Simulation summary

With HSE06+BSE, we obtain for B₂GeMgN₄ (space group I-42m, tetragonal) (at 16 GPa) a n(589 nm) with excitonic effects of 2.287.

Calculations on MoSi₂Ti₃ (space group Cmmm, orthorhombic) with PET-OMAD-S (machine-learned potential) (remark: without LO-TO splitting) yield a top zone-centre optical mode of 380 cm^-1.

With HISS, we obtain for B4 MgO a theoretical lowest direct band-gap energy E_dir of 6.226 eV. Experimentally, MgO (magnesia, Fm-3m) has a band gap of 7.8 eV.

With DFT-PBEsol, we obtain for AlAu₂Cd (space group P4/mmm, tetragonal) a ρ(300 K) of 10.6 μΩ·cm.

With BLYP, we obtain for H-BLaO₃ (space group P2₁/m, monoclinic) a theoretical energy band gap of 4.25 eV.

Calculations on TaNbInC (space group P-6m2) with MS0 yield a density of states N(E) averaged over approximately EF ± 0.2 eV of 0.394 states/eV per atom.

With hybrid DFT (HSE06), we obtain for ZrTaV10 (space group C2/m) a theoretical energy band gap of 0.00 eV.

Calculations on CHfNNb (space group P4/mmm, tetragonal) with DFT-PBEsol (remark: without LO-TO splitting) yield a top zone-centre optical mode of 594 cm^-1.

Calculations on Cl₂HgI₂Pb₂ (space group Cm, monoclinic) with DFT-PBEsol yield an electron effective mass m* of 0.24 m₀.

Calculations on Au₂RuTi (space group P4/mmm, tetragonal) with LAK yield a formation energy of -0.17 eV atom⁻¹.

With PET-MAD-S 1.6 (machine-learned potential), we obtain for AgGaHf₂ (space group Fm-3m, cubic) an elastic constant C11 of 111.5 GPa, an elastic constant C12 of 129.5 GPa and an elastic constant C44 of 32.80 GPa.

With DFT (r2SCAN), we obtain for ordered Ba₀.₅Sr₂.₅SiO₅ (space group Fmm2, orthorhombic) a ρ of 4.954 g/cc, an average nearest-neighbor distance of 2.045 Å, a unit-cell parameter a of 9.825 Å, a b of 10.85 Å, a lattice parameter c of 9.956 Å and an avg. distance from Ba to its 8 NNs of 2.746 Å.

With DFT-PBEsol, we obtain for CNNbZr (space group R3m, rhombohedral) a density of states N(E) averaged over approximately EF ± 0.2 eV of 0.328 states/eV per atom, an average band velocity magnitude at EF of 6.773 10⁵ m/s, an orientationally averaged unscreened plasma frequency of 6.332 eV, an in-plane Drude plasma frequency of 6.819 eV, a Drude plasma frequency for light polarized along c of 5.223 eV and a bulk resistivity × MFP, directional mean of 9.183 10⁻¹⁶ Ω m².

Calculations on ReS₄Sn (space group Cm, monoclinic) with hybrid DFT (HSE06) yield a theoretical energy band gap of 0.00 eV.

Calculations on hcp Ru (space group P63/mmc) (+3% uniaxial strain along [0001]) with N12 (remark: without LO-TO splitting) yield a top zone-centre optical mode of 214 cm^-1.

With r²SCAN+rVV10, we obtain for PdPt₂Se₃Te₃ (space group R3, rhombohedral) a ρ of 9.198 g/cc, an average nearest-neighbor distance of 2.604 Å, a unit-cell parameter a of 6.765 Å, a lattice parameter c of 15.25 Å and an avg. distance from Pt to its 3 NNs of 2.581 Å.

With DFT-PBEsol, we obtain for Lu₄N₃ (space group I4/mmm, tetragonal) a lowest zone-centre optic mode frequency (negative when imaginary) of 122.5 cm^-1, a phonon contribution to the basal-plane electrical resistivity at room temperature of 24.35 μΩ·cm, a phonon resistivity ρph parallel to c at room temperature of 27.98 μΩ·cm, an EPC constant λ of 0.273 and a 300 K electron mean free path of 8.773 nm.

Calculations on S₃SeTl₃V (space group R3m, rhombohedral) with r²SCAN+SOC yield a mixing energy relative to Tl₃VS₄ and Tl₃VSe₄ in the I-43m structure of -1.197 meV per atom.

With DFT-PBEsol, we obtain for Ba₂Ge₃Mn₄Pb (space group Amm2, orthorhombic) a density of states N(E) averaged over approximately EF ± 0.4 eV of 0.641 states/eV per atom, a spin polarization near EF of -25.25 %, a VRH shear modulus G of 30.51 GPa, an aggregate Young's modulus Y (VRH) of 77.48 GPa, a highest phonon frequency at q = 0 for the cell used in the calculation of 283.2 cm^-1 and a largest single-site spin moment (m_max) of 2.207 μ_B.

Calculations on Hf₂PtS₆ (space group P-3m1, trigonal) (-1% uniaxial strain along [11-20]) with HSE06+D3 yield a theoretical energy band gap of 1.51 eV.

With DFT-PBEsol, we obtain for HfV2C3 (space group P-3m1) a density of states N(E) averaged over approximately EF ± 0.2 eV of 0.389 states/eV per atom, a VRH shear modulus G of 209.3 GPa, an aggregate Young's modulus Y (VRH) of 507.1 GPa, an elastic constant C11 of 552.0 GPa, an elastic constant C12 of 159.0 GPa and an elastic constant C13 of 164.7 GPa.

With hybrid DFT (HSE06), we obtain for MnNbTaW (space group Imm2, orthorhombic) a theoretical energy band gap of 0.00 eV.

With PET-MAD-S 1.6 (machine-learned potential), we obtain for BaF₄Pb (space group P4/mmm, tetragonal) (remark: without LO-TO splitting) a top zone-centre optical mode of 318 cm^-1.

With MS0, we obtain for ordered In₀.₅Ga₀.₅P₀.₅Sb₀.₅ (space group Pmm2, orthorhombic) a mean atomic volume of 27.3 A^3/atom.

Calculations on Ga6P5Sb (space group P3m1) with GFN1-xTB (tight binding) yield a mean atomic volume of 23.5 A^3/atom.

With r²SCAN+rVV10, we obtain for AgBeCuGeSe₄ (space group I-4, tetragonal) a mixing energy relative to BeCu₂GeSe₄ and BeAg₂GeSe₄ in the I-42m structure of 15.58 meV per atom.

With DFT-PBEsol, we obtain for Ta3In (space group P4/mmm) a B0 of 169 GPa.

With hybrid DFT (HSE06), we obtain for CsInS₂ (space group I4/mcm, tetragonal) a theoretical energy band gap of 3.24 eV.

With DFT-PBEsol, we obtain for MoN₂ (space group P6₃/mmc, hexagonal) (-1.2% uniaxial strain along [11-20]) a lowest zone-centre optic mode frequency (negative when imaginary) of 161.9 cm^-1, a mean κ_lat (T = 300 K) of 130.6 W/(m K), a lattice thermal conductivity perpendicular to the c axis at room temperature of 127.4 W/(m K), a c-axis lattice thermal conductivity at room temperature of 136.9 W/(m K) and an isotopically pure lattice thermal conductivity κ_pure at room temperature, averaged over x, y and z of 184.6 W/(m K).

With DFT (r2SCAN), we obtain for BrFrI₂K₂ (space group Cm, monoclinic) an average distance from the K site to its 6 nearest neighbors of 3.499 Å.

Calculations on HfTe₂ (space group P-3m1, trigonal) (at 1 GPa) with r²SCAN+rVV10 yield a density of states N(E) averaged over approximately EF ± 0.2 eV of 0.189 states/eV per atom and an average band velocity magnitude at EF of 3.913 10⁵ m/s.

Calculations on CSi₅ (space group P-6m2, hexagonal) (-3% uniaxial strain along [1-100]) with DFT-PBEsol yield a lowest zone-centre optic mode frequency (negative when imaginary) of 62.28 cm^-1.